Computed values

RhCa2 in I4/mmm; PET-OMat-S (machine-learned potential); wavenumber of the lowest-lying optical phonon at the Brillouin zone centre (negative if imaginary) 96.22 1/cm
IFCl2 in P-1; LDA; conduction-band effective mass 0.76 m_0
In3AlP3As in P3m1; PBEsol; cell volume per atom 25 Å^3/atom
MgSb4O8 in P-1; HSE06; heat of formation -1.4 eV per atom
Au8In2Bi in P-1; MACE-MPA-0 (machine-learned potential) (remark: doubtful); cell volume per atom 21 Å^3/atom
C4H6N4O3S2 in P-1; DD-r²SCANH; theoretical minimum vertical band gap 6.206 eV
Zn2In2GaGe in P1, -1.6% biaxial strain in the (001) plane; PBEsol; theoretical band-gap energy 0.0 eV
Zn3FeO4 in Amm2, 120° spiral spin structure; LDA; density of states within about 0.4 eV of the Fermi energy 0.408 states/eV per atom; maximum spin magnetic moment on a single atom 3.440 μ_B; relative energy ΔE (FM start = 0) 26.01 meV per Fe atom